{"compound": "BeGa2SiN4", "space_group": "#7", "method": "an optimally tuned hybrid (PBE-based, with a spin-orbit correction)", "calculated excess of the least direct gap over the band gap, by the optimally tuned hybrid [eV]": 0.00}
{"compound": "aluminum monophosphide (AlP)", "space_group": "#55", "method": "an optimally tuned hybrid (PBE-based)", "calculated excess of the least direct gap over the band gap, by the optimally tuned hybrid [eV]": 0.17, "tuned share of exact exchange at short range [%]": 26.6, "spread of the Wannier function that it's tuned on [Å²]": 2.93}
{"compound": "Ge2TeI2", "space_group": "#166", "method": "an optimally tuned hybrid (PBE-based, with a spin-orbit correction)", "calculated excess of the least direct gap over the band gap, by the optimally tuned hybrid [eV]": 0.00}
{"compound": "Cs3BiSe3", "space_group": "#198", "method": "an optimally tuned hybrid (PBE-based, with a spin-orbit correction)", "calculated excess of the least direct gap over the band gap, by the optimally tuned hybrid [eV]": 0.00}
{"compound": "Ba3In4O9", "space_group": "#155", "method": "an optimally tuned hybrid (PBE-based, with a spin-orbit correction)", "calculated excess of the least direct gap over the band gap, by the optimally tuned hybrid [eV]": 0.00}
{"compound": "Cd2AlTaO6", "space_group": "P21/c", "method": "an optimally tuned hybrid (PBE-based, with a spin-orbit correction)", "calculated excess of the least direct gap over the band gap, by the optimally tuned hybrid [eV]": 0.00}
{"compound": "Cs4Rb2MgV2PoO8", "space_group": "#164", "method": "an optimally tuned hybrid (PBE-based, with a spin-orbit correction)", "calculated excess of the least direct gap over the band gap, by the optimally tuned hybrid [eV]": 0.10}
{"compound": "ordered Hg0.2Zn0.8Te", "space_group": "#160", "method": "an optimally tuned hybrid (PBE-based, with a spin-orbit correction)", "calculated excess of the least direct gap over the band gap, by the optimally tuned hybrid [eV]": 0.00}
{"compound": "Mg4CdS5", "space_group": "I-4", "method": "an optimally tuned hybrid (PBE-based, with a spin-orbit correction)", "calculated excess of the least direct gap over the band gap, by the optimally tuned hybrid [eV]": 0.00}
{"compound": "CdBe4Te5", "space_group": "#5", "method": "an optimally tuned hybrid (PBE-based, with a spin-orbit correction)", "calculated excess of the least direct gap over the band gap, by the optimally tuned hybrid [eV]": 0.03}
{"compound": "Na6MgCd8Al8P16", "space_group": "P1", "method": "an optimally tuned hybrid (PBE-based, with a spin-orbit correction)", "calculated excess of the least direct gap over the band gap, by the optimally tuned hybrid [eV]": 0.00}
{"compound": "Rb2CdZnH2Te2", "space_group": "Pna21", "method": "an optimally tuned hybrid (PBE-based, with a spin-orbit correction)", "calculated excess of the least direct gap over the band gap, by the optimally tuned hybrid [eV]": 0.00}
{"compound": "BaAg2SiSe4", "space_group": "I222", "method": "an optimally tuned hybrid (PBE-based, with a spin-orbit correction)", "calculated excess of the least direct gap over the band gap, by the optimally tuned hybrid [eV]": 0.19}
{"compound": "LiAlC", "space_group": "F-43m", "method": "an optimally tuned hybrid (PBE-based)", "calculated excess of the least direct gap over the band gap, by the optimally tuned hybrid [eV]": 2.84, "tuned share of exact exchange at short range [%]": 22.3, "spread of the Wannier function that it's tuned on [Å²]": 2.20}
{"compound": "ordered MgHf0.5Ti0.5N2", "space_group": "#10", "method": "an optimally tuned hybrid (PBE-based, with a spin-orbit correction)", "calculated excess of the least direct gap over the band gap, by the optimally tuned hybrid [eV]": 0.00}
{"compound": "MoB2S4", "space_group": "#174", "method": "an optimally tuned hybrid (PBE-based, with a spin-orbit correction)", "calculated excess of the least direct gap over the band gap, by the optimally tuned hybrid [eV]": 0.10}
{"compound": "ScH2Cl", "space_group": "#164", "method": "an optimally tuned hybrid (PBE-based)", "calculated excess of the least direct gap over the band gap, by the optimally tuned hybrid [eV]": 0.15, "tuned share of exact exchange at short range [%]": 27.5, "spread of the Wannier function that it's tuned on [Å²]": 1.67}
{"compound": "WAs2S2", "space_group": "#7", "method": "an optimally tuned hybrid (PBE-based, with a spin-orbit correction)", "calculated excess of the least direct gap over the band gap, by the optimally tuned hybrid [eV]": 0.06}
{"compound": "rock-salt CaO", "space_group": "Fm-3m", "method": "an optimally tuned hybrid (PBE-based)", "calculated excess of the least direct gap over the band gap, by the optimally tuned hybrid [eV]": 0.44, "tuned share of exact exchange at short range [%]": 28.0, "spread of the Wannier function that it's tuned on [Å²]": 1.14}
{"compound": "Li4GeSe4", "space_group": "#62", "method": "an optimally tuned hybrid (PBE-based, with a spin-orbit correction)", "calculated excess of the least direct gap over the band gap, by the optimally tuned hybrid [eV]": 0.16}
{"compound": "Cs6Rb3Al3H4F14", "space_group": "Immm", "method": "an optimally tuned hybrid (PBE-based, with a spin-orbit correction)", "calculated excess of the least direct gap over the band gap, by the optimally tuned hybrid [eV]": 0.01}
{"compound": "Y2HfS5", "space_group": "#62", "method": "an optimally tuned hybrid (PBE-based, with a spin-orbit correction)", "calculated excess of the least direct gap over the band gap, by the optimally tuned hybrid [eV]": 0.00}
{"compound": "Sr6Cd2As2S5", "space_group": "R-3m", "method": "an optimally tuned hybrid (PBE-based, with a spin-orbit correction)", "calculated excess of the least direct gap over the band gap, by the optimally tuned hybrid [eV]": 0.28}
{"compound": "ScH2I", "space_group": "P-3m1", "method": "an optimally tuned hybrid (PBE-based, with a spin-orbit correction)", "calculated excess of the least direct gap over the band gap, by the optimally tuned hybrid [eV]": 0.21}
{"compound": "C7N2S2F5", "space_group": "#15", "method": "an optimally tuned hybrid (PBE-based)", "calculated excess of the least direct gap over the band gap, by the optimally tuned hybrid [eV]": 0.00, "tuned share of exact exchange at short range [%]": 38.8, "spread of the Wannier function that it's tuned on [Å²]": 6.17}
{"compound": "ZnBeS2", "space_group": "#122", "method": "an optimally tuned hybrid (PBE-based, with a spin-orbit correction)", "calculated excess of the least direct gap over the band gap, by the optimally tuned hybrid [eV]": 0.00}
{"compound": "CaPbCdF6", "space_group": "P3m1", "method": "an optimally tuned hybrid (PBE-based, with a spin-orbit correction)", "calculated excess of the least direct gap over the band gap, by the optimally tuned hybrid [eV]": 0.89}
{"compound": "Zr2TiO6", "space_group": "#136", "method": "an optimally tuned hybrid (PBE-based, with a spin-orbit correction)", "calculated excess of the least direct gap over the band gap, by the optimally tuned hybrid [eV]": 0.07}
{"compound": "As2Te2S", "space_group": "#166", "method": "an optimally tuned hybrid (PBE-based, with a spin-orbit correction)", "calculated excess of the least direct gap over the band gap, by the optimally tuned hybrid [eV]": 0.04}
{"compound": "RuOs3P8", "space_group": "#10", "method": "an optimally tuned hybrid (PBE-based, with a spin-orbit correction)", "calculated excess of the least direct gap over the band gap, by the optimally tuned hybrid [eV]": 0.27}
{"compound": "Cu3PS4", "space_group": "Pmn21", "method": "an optimally tuned hybrid (PBE-based, with a spin-orbit correction)", "calculated excess of the least direct gap over the band gap, by the optimally tuned hybrid [eV]": 0.09}
{"compound": "MoPoO5", "space_group": "#14", "method": "an optimally tuned hybrid (PBE-based, with a spin-orbit correction)", "calculated excess of the least direct gap over the band gap, by the optimally tuned hybrid [eV]": 0.24}